First-principles data

1. PtMn in P4/mmm: GGA-PBEsol (remark: not the ground state) DOS within ~0.2 eV of E_F 0.586 states/eV per atom, mean Fermi velocity ⟨v_F⟩ 4.924 10⁵ m/s, spin polarisation in the vicinity of the Fermi level -10.32 %, G_H 77.10 GPa, Young's modulus (Voigt–Reuss–Hill average) 201.8 GPa, single-crystal elastic constant C11 270.8 GPa
2. Li6CoSn2 in P-62m: GGA-PBEsol (remark: doubtful) DOS within ~0.2 eV of E_F 0.621 states/eV per atom
3. MnSnSe3 in R3, +2% uniaxial strain along [0001], other dimensions held: WC DOS within ~0.2 eV of E_F 0.415 states/eV per atom, spin polarisation in the vicinity of the Fermi level 13.75 %, largest on-site spin moment 4.127 μ_B
4. NiTe, two-dimensional crystal: GGA-PBEsol DOS within ~0.2 eV of E_F 0.984 states/eV per atom
5. PbH4 in Cmcm, on the lattice of SnH4: GGA-PBEsol DOS within ~0.2 eV of E_F 0.162 states/eV per atom
6. PdIr3Ge4 in Pm: LAK DOS within ~0.2 eV of E_F 0.296 states/eV per atom
7. LiErSe2 in R-3m, -1.2% biaxial strain in the (0001) plane: GGA-PBE (remark: doubtful) DOS within ~0.2 eV of E_F 0.838 states/eV per atom, spin polarisation in the vicinity of the Fermi level -71.86 %
8. CrWB2 in Amm2, +2.4% biaxial strain in the (100) plane: r2SCAN meta-GGA DOS within ~0.2 eV of E_F 0.581 states/eV per atom, mean Fermi velocity ⟨v_F⟩ 4.186 10⁵ m/s
9. PtPdGeSi in Pm, +1% biaxial strain in the (010) plane: vdW-DF-cx DOS within ~0.2 eV of E_F 0.253 states/eV per atom
10. B2 CoGa in Pm-3m, +2% biaxial strain in the (110) plane: GGA-PBE DOS within ~0.2 eV of E_F 0.644 states/eV per atom, mean Fermi velocity ⟨v_F⟩ 2.651 10⁵ m/s, E(ε) − E(0) 8.468 meV/atom, avg. in-plane stress (+ = tension) 5.583 GPa
11. RhPt in R-3m: GGA-PBE DOS within ~0.2 eV of E_F 1.685 states/eV per atom, mean Fermi velocity ⟨v_F⟩ 4.329 10⁵ m/s
12. CuPt-ordered InGaSb2 in R3m: PW91 DOS within ~0.2 eV of E_F 0.024 states/eV per atom
13. HgBa2CuO4 in P4/mmm, -1.5% biaxial strain in the (001) plane: GGA-PBEsol DOS within ~0.2 eV of E_F 0.090 states/eV per atom, E(ε) − E(0) 4.911 meV/atom, avg. in-plane stress (+ = tension) -2.826 GPa
14. La2SbO2 in I4/mmm, on the lattice of La2BiO2: DFT-LDA (remark: doubtful) DOS within ~0.2 eV of E_F 0.168 states/eV per atom
15. Bi2RuAlO6 in Fm-3m, at 2 GPa: DFT-LDA DOS within ~0.2 eV of E_F 0.451 states/eV per atom
16. SiC in P6_3/mmc, -1% uniaxial strain along [11-20]: GGA-PBE DOS within ~0.2 eV of E_F 0.117 states/eV per atom, E(ε) − E(0) 1.492 meV/atom, uniaxial stress (+ tensile, − compressive) -5.518 GPa
17. Pt3Cu in Pmmm: WC DOS within ~0.2 eV of E_F 1.391 states/eV per atom, mean Fermi velocity ⟨v_F⟩ 2.650 10⁵ m/s
18. GeSiCSn in Pmm2, at 4 GPa: GGA-PBE DOS within ~0.2 eV of E_F 0.266 states/eV per atom, mean Fermi velocity ⟨v_F⟩ 8.395 10⁵ m/s
19. rock-salt LaP in Fm-3m: DFT-LDA (remark: doubtful) DOS within ~0.2 eV of E_F 0.104 states/eV per atom
20. PtNiCu6 in P4/mmm: rSCAN DOS within ~0.2 eV of E_F 0.466 states/eV per atom
21. NbReS4 in P-6m2: DFT-LDA DOS within ~0.2 eV of E_F 0.754 states/eV per atom
22. BiGa3Se2Te4 in R3m: rev-vdW-DF2 DOS within ~0.2 eV of E_F 0.312 states/eV per atom
23. TaSiAs in P4/nmm, +0.5% biaxial strain in the (001) plane: GGA-PBEsol DOS within ~0.2 eV of E_F 0.258 states/eV per atom, E(ε) − E(0) 0.860 meV/atom, avg. in-plane stress (+ = tension) 1.781 GPa
24. FePt2Ni in P4/mmm, +1% biaxial strain in the (110) plane: GGA-PBE DOS within ~0.2 eV of E_F 0.865 states/eV per atom, spin polarisation in the vicinity of the Fermi level -54.54 %, largest on-site spin moment 3.199 μ_B, E(ε) − E(0) 3.218 meV/atom, avg. in-plane stress (+ = tension) 3.757 GPa